LiNbO3-type PbZnO3
functional: DFT-r2SCAN
total magnetic moment per atom: 0.0 Bohr magnetons per atom

Cs3PrSb2O6 (P-3m1)
functional: DFT-r2SCAN
remark: 4f moments left out
total magnetic moment per atom: 0.0 Bohr magnetons per atom

Zr2TiRh3 (Immm)
functional: DFT-r2SCAN
total magnetic moment per atom: 0.0 Bohr magnetons per atom

Hg3In2Se6 (C2)
functional: HSEsol
total magnetic moment per atom: 0.0 Bohr magnetons per atom

Ta2InC (P63/mmc)
functional: DFT-r2SCAN
total magnetic moment per atom: 0.0 Bohr magnetons per atom

SrPd4Bi2 (P42/mnm)
functional: DFT-r2SCAN
total magnetic moment per atom: 0.0 Bohr magnetons per atom

Fe5Al4Si (C2/m)
functional: DFT-r2SCAN
total magnetic moment per atom: 0.0 Bohr magnetons per atom

Ta5Mo11 (Pm)
functional: DFT-r2SCAN
total magnetic moment per atom: 0.0 Bohr magnetons per atom

K2NiF4-type barium orthoplumbate
functional: DFT-r2SCAN
total magnetic moment per atom: 0.0 Bohr magnetons per atom

LaP3O9 (C2221)
functional: DFT-r2SCAN
total magnetic moment per atom: 0.0 Bohr magnetons per atom

Cd4MnTe4Se (I-4)
functional: r²SCAN+rVV10
total magnetic moment per atom: 0.0 Bohr magnetons per atom

Ca3La2Ag3RhF18 (P1)
functional: PBE0
total magnetic moment per atom: 0.0 Bohr magnetons per atom

BaCo3(P2O7)2 (P21/c)
functional: r²SCAN+U
total magnetic moment per atom: 0.0 Bohr magnetons per atom

Pd3Te4 (P-3m1)
functional: DFT-r2SCAN
total magnetic moment per atom: 0.0 Bohr magnetons per atom

LaRuSiN (P4/nmm)
functional: DFT-r2SCAN
total magnetic moment per atom: 0.0 Bohr magnetons per atom

Bi2GeTe4 (R3m)
functional: r²SCAN+D4
total magnetic moment per atom: 0.0 Bohr magnetons per atom

RbPd2Te3 (R-3m)
functional: DFT-r2SCAN
total magnetic moment per atom: 0.0 Bohr magnetons per atom

BaCu2Te2 (Pnma)
functional: DFT-r2SCAN
total magnetic moment per atom: 0.0 Bohr magnetons per atom

Cr3MnAl2 (P4mm)
functional: DFT-r2SCAN
total magnetic moment per atom: 0.1 Bohr magnetons per atom

RaCu2BiSb (P4/nmm)
functional: r²SCAN+rVV10
total magnetic moment per atom: 0.0 Bohr magnetons per atom

trinickel boride (Pnma)
functional: DFT-PBEsol
total magnetic moment per atom: 0.0 Bohr magnetons per atom

Al4C2SeS (Pc)
functional: DFT-r2SCAN
total magnetic moment per atom: 0.0 Bohr magnetons per atom

NaCo4O8 (R-3m)
functional: DFT-r2SCAN
remark: the magnetic order is undecided
total magnetic moment per atom: 0.0 Bohr magnetons per atom

Ba4Fe4O11 (Amm2)
functional: DFT-r2SCAN
total magnetic moment per atom: 0.0 Bohr magnetons per atom